First-principles data

## HfN$_5$Nb$_2$Ta$_2$ (space group R3m, no. 160)
DFT (PBE) results
heat of formation: -1.1 eV/atom

## GaInO$_6$Sc$_2$ (space group P$\bar{3}$m1, no. 164)
r2SCAN meta-GGA results
remark: doubtful: it includes the strain energy of another functional's geometry
heat of formation: -2.7 eV/atom